First-principles data

Measurements on unstrained BeSe (F-43m) find a band gap of 4.0 eV.
Q: What does DD-r2SCANH give for wurtzite BeSe (+1.5% equibiaxial strain in (11-20))?
A: The calculated bandgap energy is 4.59 eV.

Task: estimate the LDA result for LiAgGa2S4 (I-42m) (+2.4% biaxial strain in the (001) plane, other dimensions held).
Answer: strain energy 9.866 meV atom⁻¹ and avg. in-plane stress (+ = tension) 3.170 GPa

Task: estimate the AM05 result for Cs2TlPO4 (Imm2, orthorhombic) (remark: doubtful).
Answer: orientationally averaged effective hole mass (harmonic average) 3.074 mₑ

Q: What does PBEsol give for Co3Ni (Pm-3m, cubic) (external pressure of 1.5 GPa)?
A: The electronic density of states near the Fermi level (within about 0.2 eV) is 1.082 states/eV per atom, the average Fermi velocity is 2.915 10⁵ m/s, the spin polarization near the Fermi level is -72.06 % and the max. atomic spin moment ms is 1.644 Bohr magnetons.